According to r2SCAN+rVV10, an unsupported (010) nanosheet comprising 8 cationic layers of m-Hf0.5Zr0.5O2 (P21/c) (Hf/Zr/Hf/Zr plane sequence, bare faces) (remark: not checked against measurements) has a spacing between cation layers 1 and 2 (counted from the face with the higher vacuum level) of 2.395 Å, a spacing between cation layers 2 and 3 (counted from the face with the higher vacuum level) of 2.648 Å, a spacing between cation layers 3 and 4 (counted from the face with the higher vacuum level) of 2.592 Å, a spacing between cation layers 4 and 5 (counted from the face with the higher vacuum level) of 2.615 Å, a spacing between cation layers 5 and 6 (counted from the face with the higher vacuum level) of 2.592 Å and a spacing between cation layers 6 and 7 (counted from the face with the higher vacuum level) of 2.644 Å.
According to r2SCAN+rVV10, a free-standing (100) slab of tetragonal (P42/nmc) HfO2 with 8 cation layers (orientation given for a 3.6 × 3.6 × 5.2 Å bulk cell, 1×2 slab cell, adsorbate-free) (remark: not checked against measurements; it may have no barrier to the lower form; only metastable) has a spacing between cation layers 1 and 2 (counted from the face with the higher vacuum level) of 1.494 Å, a spacing between cation layers 2 and 3 (counted from the face with the higher vacuum level) of 1.966 Å, a spacing between cation layers 3 and 4 (counted from the face with the higher vacuum level) of 1.690 Å, a spacing between cation layers 4 and 5 (counted from the face with the higher vacuum level) of 1.899 Å, a spacing between cation layers 5 and 6 (counted from the face with the higher vacuum level) of 1.631 Å and a spacing between cation layers 6 and 7 (counted from the face with the higher vacuum level) of 2.114 Å.
According to r2SCAN+rVV10, a freestanding ZrO2 membrane with (101) faces and 8 cation layers, derived from the polar oIII polymorph (Pca2_1) (polar axis along c, 2 O per surface replaced by 2 F each, per 37 Å² cell) (remark: not checked against measurements; it may have no barrier to the lower form; only metastable) has a spacing between cation layers 1 and 2 (counted from the polarization's positive face) of 1.519 Å, a spacing between cation layers 2 and 3 (counted from the polarization's positive face) of 2.059 Å, a spacing between cation layers 3 and 4 (counted from the polarization's positive face) of 1.776 Å, a spacing between cation layers 4 and 5 (counted from the polarization's positive face) of 1.873 Å, a spacing between cation layers 5 and 6 (counted from the polarization's positive face) of 1.825 Å and a spacing between cation layers 6 and 7 (counted from the polarization's positive face) of 1.875 Å.